{"formula": "monoclinic hafnium oxide", "sg": "#14", "case": "defect pair of niobium substituting for hafnium and lanthanum substituting for hafnium, in its lowest form at each charge", "xc": "r²SCAN", "remark": "its two charges lie on unlike sites or axes; not checked against measurements", "(-1/0) acceptor level above the valence band [eV]": 3.37, "pressure coefficient of the (0/-1) transition level relative to the valence band maximum [meV/GPa]": 13, "pressure derivative of the (0/-1) level depth below the conduction-band minimum [meV/GPa]": -8}
{"formula": "F adatom on freestanding monolayer 2H-WS2 under 2% biaxial tensile strain", "xc": "rev-vdW-DF2", "remark": "such values missed their lab check", "(0/+1) donor level above the valence band [eV]": 0.23, "(0/+1) donor level below the conduction band [eV]": 1.22, "absolute (+1/0) transition level (vacuum level = 0) [eV]": -5.64, "(-1/0) acceptor level above the valence band [eV]": 0.79, "(-1/0) acceptor level below the conduction band [eV]": 0.66, "absolute (0/-1) transition level (vacuum level = 0) [eV]": -5.07}
{"formula": "K_ad on free-standing ML GaSe", "xc": "rev-vdW-DF2", "remark": "a shallow level, mostly set by the cell's size; depends on the cell's size; its spin or shape changed in this method; such values missed their lab check", "(0/+1) donor level above the valence band [eV]": 1.50, "(0/+1) donor level below the conduction band [eV]": 0.36, "absolute (+1/0) transition level (vacuum level = 0) [eV]": -4.52}
{"formula": "ScAl7N8", "sg": "#8", "case": "chlorine in an interstitial position, an ordered alloy", "xc": "DD-RSH-CAM", "remark": "a lower state may be missing; not converged with the cell's size; the guest may have taken a host atom's site; this method missed its lab check", "(+1/+2) double donor level above the valence band [eV]": 1.78, "(+1/+2) double donor level below the conduction band [eV]": 4.23}
{"formula": "stibnite antimony trisulfide", "case": "carbon substituting for sulfur, on the 4c site with 3 Sb neighbours at a mean 2.72 Å", "xc": "r²SCAN+rVV10 with HSE06 band edges", "(-2/+2) transition level above the valence band [eV]": 0.91, "(-2/+2) transition level below the conduction band [eV]": 0.92}
{"formula": "α-quartz silica", "case": "defect pair of germanium substituting for silicon and carbon substituting for silicon, net spin 1 μB at charge +1 and 0 μB at charge 0", "xc": "HSE", "(0/+1) donor level above the valence band [eV]": 0.79, "(0/+1) donor level below the conduction band [eV]": 7.03}
{"formula": "Ca adatom on free-standing monolayer 2H-WSe2", "xc": "dielectric-dependent range-separated hybrid r²SCAN", "remark": "depends on the cell's size; such values missed their lab check", "(-1/0) acceptor level above the valence band [eV]": 2.42, "(-1/0) acceptor level below the conduction band [eV]": 0.16, "absolute (0/-1) transition level (vacuum level = 0) [eV]": -3.35}
{"formula": "sapphire (alumina)", "case": "carbon substituting for aluminum, net spin 1 μB at charge -2 and 2 μB at charge -3", "xc": "r²SCAN", "remark": "one charge is never the lowest (negative U); the spin is unsure; this method missed its lab check", "(-3/-2) triple acceptor level above the valence band [eV]": 5.13, "(-3/-2) triple acceptor level below the conduction band [eV]": 2.02}
{"formula": "rhombohedral barium titanate", "sg": "#160", "case": "nickel in an interstitial position", "xc": "r²SCAN with HSE06 band edges", "remark": "a lower state may be missing; less sure for a partly filled d or f shell; the host's gap is unsure", "(0/+1) donor level above the valence band [eV]": 3.76, "(0/+1) donor level below the conduction band [eV]": 0.20}
{"formula": "monoclinic zirconia", "case": "arsenic substituting for oxygen, on the O site with 3 Zr neighbours at a mean 2.09 Å, net spin 0 μB at charge +7 and 1 μB at charge +6", "xc": "HSE", "remark": "it has rearranged away from the named sites; one charge is never the lowest (negative U); an unsure charge correction", "(+6/+7) transition level above the valence band [eV]": 2.45, "(+6/+7) transition level below the conduction band [eV]": 2.84}
{"formula": "InAl7N8", "sg": "Cm", "case": "vanadium (V, which isn't a vacancy) on Al's site, an ordered alloy, on the 4b site with 4 N neighbours at a mean 1.90 Å", "xc": "DD-RSH-CAM", "remark": "less sure for a partly filled d or f shell; this method missed its lab check", "(+1/+2) double donor level above the valence band [eV]": 1.19, "(+1/+2) double donor level below the conduction band [eV]": 4.03, "(0/+1) donor level above the valence band [eV]": 2.17, "(0/+1) donor level below the conduction band [eV]": 3.05, "(-1/0) acceptor level above the valence band [eV]": 4.77, "(-1/0) acceptor level below the conduction band [eV]": 0.45}
{"formula": "PZT 50/50 (Pb2ZrTiO6)", "sg": "#160", "case": "rhodium substituting for zirconium", "xc": "r²SCAN with HSE06 band edges", "remark": "less sure for a partly filled d or f shell; a charge may not be stable; the host's gap is unsure", "(0/+1) donor level above the valence band [eV]": 0.97, "(0/+1) donor level below the conduction band [eV]": 2.91, "(-1/0) acceptor level above the valence band [eV]": 1.19, "(-1/0) acceptor level below the conduction band [eV]": 2.69}